[r2SCAN+rVV10] amorphous SiO₂ dried to 1.4 free OH per nm², with strained Si atoms exposed, reaction MoOCl4 → MoOCl3* + Cl*, 1.45 nm² supercell (remark: one patch of a glass that a learned potential made; the slab has a lower form): length of the Cl-Si bond created by the reaction, measured in the product = 2.03 Å